Computed values

We ran DFT-r2SCAN on LiHgPS4 (space group I-4) and found that its net magnetic moment is 0.00 μB per atom.